Computed values

Hf(NEt2)4 adsorbed on Si0.5Ge0.5(100)-(2×1), with one H on each dimer atom, coverage 0.41 × 10¹⁴ cm⁻², molecular state by r²SCAN+rVV10 (remark: one random arrangement of the alloy) -> net charge of the adsorbed species by Bader partitioning -0.03 e, vacuum level shift ΔE<sub>vac</sub> due to adsorption -0.14 eV
monoclinic hafnia, Sn<sub>Hf</sub>–V<sub>O</sub> center, 3-fold Hf-coordinated O site, mean distance 2.08 Å, total magnetic moment 1 μB for q = +1 and 0 μB for q = 0 by DD-r²SCAN (remark: one charge is never the lowest (negative U); the host also self-traps holes; such values missed their lab check) -> photon energy of vertical emission on hole capture at charge 0, if radiative 1.85 eV, vertical photoionization energy for hole emission from charge state +1 4.67 eV
bare Mo(110) slab, reaction MoCl5 → MoCl4* + Cl* at a full inhibitor layer of methanesulfonic acid (bound by MeSO3H → CH3SO3* + ½ H2; 5.9 per nm²), less one molecule per cell,, 1.54 nm² supercell by r²SCAN+rVV10 (remark: not checked against measurements; a higher saddle may lie on the way; an unconfirmed saddle; the adsorbed precursor is ionized, so this holds only at about one per cell; the reference layer relaxed to a lower form) -> ΔE‡ (from the adsorbed state) 2.11 eV
gas-phase reaction Sc(Me-amd)Cp2 → Sc(CH3NC(CH2)NCH3)Cp + CpH, Me-amd: N,N'-dimethylacetamidinate by ωB97M-V//PBE0-D3(BJ) (remark: this method missed its lab check on main-group barriers; the saddle lies below the separated products) -> enthalpy of activation at 298 K for a single step 242.3 kJ mol⁻¹
α-cristobalite SiO<sub>2</sub>(101) with a single-silanol density of 4.9 nm⁻², band of the bend of OH bonded to Si (one mode per cell) at the reacting site after the step O-HfCl3* + H2S → O-HfCl2(SH)* + HCl (earlier: HfCl4 binds at O-H and loses Cl as HCl), cell area 1.6 nm² by rev-vdW-DF2 (remark: not checked against measurements; the product may have lower forms) -> per-cell infrared absorption intensity for light polarized normal to the surface 9.9 km/mol
alpha-aluminum oxide, Ge<sub>Al</sub> center, q = -3, Ge relaxed off-site, no electron–phonon scattering, defect density 1e20 cm⁻³, isotropic average by r²SCAN + T-matrix and Boltzmann transport (remark: this method missed its lab check on dopants that give free carriers; may not be converged in the phonon mesh) -> κ<sub>L</sub> (300 K, defect mass perturbation only) 34.1 W/m·K
unsupported (110) nanosheet comprising 5 cationic layers of m-Hf<sub>0.5</sub>Zr<sub>0.5</sub>O<sub>2</sub> (P21/c), Hf and Zr alternating from plane to plane, clean and uncapped by r²SCAN+rVV10 (remark: not checked against measurements; the k-mesh can miss a band edge) -> depth of the bulk conduction band minimum below the higher of the two surface vacuum levels 1.93 eV, χ (bulk CBM, lower-E<sub>vac</sub> side) 1.84 eV
unpassivated Ru(0001) surface, reaction WCl4* → WCl3* + Cl* (further dissociation; following WCl5 → WCl4* + Cl*; the grafted W is bonded to four Ru of the surface), 1.01 nm² surface cell by r²SCAN+rVV10 (remark: not checked against measurements) -> backward reaction barrier 0.21 eV
the gas-phase reaction ScCp3 → ScCp2 + Cp by ωB97M(2)//PBE0-D3(BJ) (remark: not checked against measurements) -> BDE at 298 K 318.9 kJ mol⁻¹
a-Si<sub>4</sub>O<sub>5</sub>N<sub>2</sub>, one NO molecule, passing through one cell's bottleneck, a ring of 7 Si, 2 N and 5 O, centre 1.81 Å from the closest atom of the undisturbed matrix, closest approach of guest N to host O 2.17 Å by r²SCAN+rVV10 (remark: not checked against measurements; a learned potential made the glass; the search can miss sites where the gas takes an electron or reacts) -> E<sub>a</sub> for permeation (highest transition state on the easiest route through the glass vs. the free gas) 2.05 eV, E<sub>TS</sub> − E<sub>min</sub> for diffusion (TS: highest point of the easiest path through the glass, min: lowest-energy site) 2.38 eV, ZPE correction to the activation energy of permeation 0.07 eV
a-InGaZnO (In:Ga:Zn = 4:1:1), In atom (with a share of the trapped electrons; neighbours O at 2.09, 2.18, 2.25 and 2.35 Å; nearest metal In at 2.94 Å; 1.82 Å from the defect) at an O vacancy (charge 0; the missing O was bonded to 2 In and 1 Ga; nearest metals In at 1.6 Å, In at 1.8 Å, Ga at 2.8 Å, In at 3.2 Å and In at 3.9 Å) by r²SCAN ΔSCF (remark: not checked against measurements; a learned potential made the glass; includes a lasting rearrangement of the glass) -> In 3d core-level shift (CLS) from the mean In binding energy in the pristine film -0.59 eV
N occupying the oxygen site in a-InGaZnO<sub>4</sub> cooled from the melt at 3 K/ps, O site originally coordinated by three Ga at 1.89, 1.89 and 1.92 Å, Fermi level at the CBM, relative to ½N<sub>2</sub> and ½O<sub>2</sub> by DD-PBE0 (remark: a learned potential made the glass; not checked against measurements, and a related check on crystals missed; one site in one model) -> E<sub>f</sub> (q = -1) 3.15 eV